Simulation summary

Sc5In2N7 (R-3m) | MACE-MPA-0 (machine-learned potential) | shear modulus (Hill average): 114.6 GPa | Young's modulus (Hill average): 283.3 GPa | elastic constant C11: 380.7 GPa | elastic constant C12: 112.6 GPa | elastic constant C13: 83.01 GPa | elastic constant C33: 303.6 GPa
Cu3Ba2LuO6 (P4/mmm), (110) in-plane biaxial strain of +2% | LDA | density of states within about 0.4 eV of the Fermi level: 0.414 states/eV per atom
MgB2Si2 (Pnnm) | MACE-MPA-0 (machine-learned potential) | bulk modulus: 115 GPa
Si5C3Ge2 (I-4m2), +3.6% uniaxial deformation along [001], cell otherwise fixed | GGA-PBEsol | density of states within about 0.2 eV of the Fermi level: 0.242 states/eV per atom | uniaxial stress, positive in tension: 8.286 GPa
HfZnSb2 (R3m) | PET-OMAD-S (machine-learned potential) | formation energy: 0.2 eV/atom
ordered CdS0.5Se0.5 (R-3m) | GGA-PBE (remark: doubtful) | density of states within about 0.2 eV of the Fermi level: 0.113 states/eV per atom
zinc-blende ZnS (F-43m), -2% uniaxial strain along [111] | GW (G0W0 from PBE) | computed band gap: 3.3 eV; vs measured: unstrained ZnS (zincblende, F-43m): band gap 3.68 eV (300 K)
Sr7CaTi8O24 (Pm-3m), -1% biaxial strain in the (111) plane | PET-OMat-S (machine-learned potential) | volume: 12 Å³/atom
BiNaS2 (I41/amd), biaxially strained by +3% in the (001) plane, cell otherwise fixed | PET-OMat-S (machine-learned potential) | energy relative to the unstrained cell: 17.91 meV/atom | mean in-plane stress, positive in tension: 3.631 GPa
GeSi3O8 (P2/m) | GGA-PBEsol | shortest distance from Ge to its first shell of neighbours: 1.841 Å | longest distance from Ge to its first shell of neighbours: 1.927 Å
VMnNP (Cc) | GGA-PBEsol | lattice constant a: 6.501 Å | lattice constant b: 10.11 Å | lattice constant c: 5.248 Å | density: 5.808 g/cm³ | mean distance to the nearest neighbour: 1.989 Å | β of the conventional cell: 90.67 °
SnCdCu2O4 (I4mm) | optB88-vdW | computed band gap: 0.0 eV